When ZrWN2 (space group R-3m) is calculated with DFT (PBE), the D(E) averaged from about 0.2 eV below to about 0.2 eV above E_F is 0.469 states/eV per atom and the mean magnitude of the group velocity on the Fermi surface is 6.097 10⁵ m/s.

When rhombohedral Ni3Se2 (space group R32) is calculated with DFT (r2SCAN), the D(E) averaged from about 0.2 eV below to about 0.2 eV above E_F is 0.418 states/eV per atom.

We ran DFT (r2SCAN) on VNiSi (space group F-43m) and found that its D(E) averaged from about 0.2 eV below to about 0.2 eV above E_F is 1.109 states/eV per atom, its mean magnitude of the group velocity on the Fermi surface is 1.522 10⁵ m/s, its spin polarization around the Fermi energy is 95.05 % and its maximum local spin moment is 0.909 μ_B.

When Fe3Co2Pd5 (space group C2/m) (+0.8% biaxial strain in the (100) plane) is calculated with DFT (PBE), the D(E) averaged from about 0.2 eV below to about 0.2 eV above E_F is 0.911 states/eV per atom, the spin polarization around the Fermi energy is -69.08 %, the maximum local spin moment is 3.025 μ_B, the strain energy is 1.605 meV atom⁻¹ and the ⟨σ_∥⟩ (tension positive) is 2.392 GPa.